1. trigonal MoSSe3V [P3m1, No. 156], fixed WMoSe3S cell: PBEsol magnetization M 0.14 μB per atom